First-principles data

| formula | space group | method | remark | result |
|---|---|---|---|---|
| Tutton salt K$_2$Zn(SeO$_4$)$_2$·6H$_2$O | - | r2SCAN | - | calculated energy band gap 4.57 eV |
| Magnéli phase W$_{18}$O$_{49}$ | - | r2SCAN+U | - | Drude plasma frequency 2.92 eV; v$_F$,rms 6.83 ×10⁵ m/s; resistivity–mean free path product (ρλ) 40.7 ×10⁻¹⁶ Ω m²; lowest Drude plasma frequency 0.15 eV; max. plasma freq. 5.01 eV; ρ × λ (best axis) 13.9 ×10⁻¹⁶ Ω m² |
| Ba$_6$IrPdAu$_2$ | R3, rhombohedral | r2SCAN | - | modulus of rigidity (G) 9.1 GPa; elastic modulus 24.2 GPa; Poisson's coefficient ν 0.33; theoretical density 6.13 g/cc; K 24.1 GPa; universal anisotropy factor A$_U$ 0.21 |
| orthorhombic AgSnTeS₄ | Imma | r2SCAN | - | interband contribution to ε$_2$ at 0.5 eV 7.6; interband contribution to ε$_2$ at 0.75 eV 10; interband contribution to ε$_2$ at 1 eV 3.9; interband contribution to ε$_2$ at 1.25 eV 1.8; interband contribution to ε$_2$ at 1.5 eV 3.9; interband contribution to ε$_2$ at 2 eV 3.9 |
| NaLi$_2$TlCl$_6$ | R3, rhombohedral | r2SCAN | - | electron occupation of the 6s subshell per thallium atom 1.0; barycentre of the filled part of the Tl 6s band referenced to the valence band edge E$_v$ -5.32 eV; electron occupation of the 6p subshell per thallium atom 1.3; electron occupation of the 3p subshell per chlorine atom 5.6; barycentre of the filled part of the Cl 3p band referenced to the valence band edge E$_v$ -1.05 eV |
| SrNi$_3$Ir$_2$ | Cmcm, orthorhombic | r2SCAN | - | DOS(E$_F$) 0.91 per eV per atom |
| PuWO$_6$ | R$\bar{3}$, rhombohedral | r2SCAN | - | CBM effective mass 2.30 m_0 |
| Ba$_2$SrTaO$_6$ | C2/m, monoclinic | r2SCAN | - | average QTAIM atomic volume of Ba 24.2 Å3; average QTAIM atomic volume of Sr 15.8 Å3; average QTAIM atomic volume of Ta 8.9 Å3; average QTAIM atomic volume of O 15.2 Å3 |
| AgSn2SbTe4 | P2/m | r2SCAN+rVV10 | - | electronic density of states N(E$_F$) with SO coupling 0.19 per eV per atom |
| CeInGa2I6 | R3 | r2SCAN+U | - | magnitude of the Ce spin magnetic moment with spin-orbit coupling 1.02 μ_B; total spin moment (SOC included) 0.99 μB per formula unit |
| C$_{30}$H$_{26}$F$_8$N$_4$O$_2$ | P$\bar{1}$, triclinic | r2SCAN+rVV10 | - | average QTAIM atomic volume of C 9.1 Å3; average QTAIM atomic volume of H 5.7 Å3; average QTAIM atomic volume of O 15.6 Å3; average QTAIM atomic volume of N 13.8 Å3; average QTAIM atomic volume of F 14.7 Å3 |
| Sc$_3$ZrAu$_4$ | R$\bar{3}$m, rhombohedral | r2SCAN | metallic, and in good metals electrons carry most of the heat | K/G 3.68; compressional wave velocity 3.90 km s⁻¹; transverse sound velocity 1.74 km s⁻¹; average elastic wave velocity v$_m$ 1.96 km s⁻¹; characteristic Debye temperature Θ 217 K; minimum lattice thermal conductivity 0.57 W m⁻¹ K⁻¹ |
| fergusonite DyNbO$_4$ | - | r2SCAN | 4f levels left out | pressure coefficient of the band gap dE_g/dP -5.5 meV/GPa; calculated dE_g/d ln V 0.84 eV; K 153 GPa |
| Ba$_4$SbS$_2$ | Cmcm, orthorhombic | r2SCAN+rVV10 | - | average QTAIM atomic volume of Ba 32.1 Å3; average QTAIM atomic volume of Sb 60.2 Å3; average QTAIM atomic volume of S 37.9 Å3 |
| KAgZrF$_6$ | P312, trigonal | HSE06 | - | calculated E$_g$^dir 5.44 eV; calculated band gap in the presence of spin-orbit coupling 5.31 eV |
| Fr$_2$NaGaF$_6$ | R$\bar{3}$m, rhombohedral | r2SCAN | - | electron occupation of the 4s subshell per gallium atom 0.4; barycentre of the filled part of the Ga 4s band referenced to the valence band edge E$_v$ -4.41 eV; electron occupation of the 4p subshell per gallium atom 0.6; barycentre of the filled part of the Ga 4p band referenced to the valence band edge E$_v$ -2.63 eV; electron occupation of the 2p subshell per fluorine atom 5.7; barycentre of the filled part of the F 2p band referenced to the valence band edge E$_v$ -0.99 eV |